Computed values

* a-InGaZnO4 (cooling rate 270 K/ps), O atom (bonded to 1 In, 1 Ga and 1 Zn; 3.77 Å from the defect) at an O vacancy holding one H (charge -1; as H on metal; the missing O was bonded to 2 In and 1 Zn; nearest metals In at 1.9 Å, In at 2.0 Å, In at 2.6 Å, Ga at 3.2 Å and Ga at 3.3 Å): DFT (r2SCAN) (remark: such values missed their lab check; a learned potential made the glass; metals trap two of the electrons, and in HSE06 such forms are almost never as stable as charge +1; includes a lasting rearrangement of the glass) NQCC C_Q for ¹⁷O 4.98 MHz, η (EFG) 0.09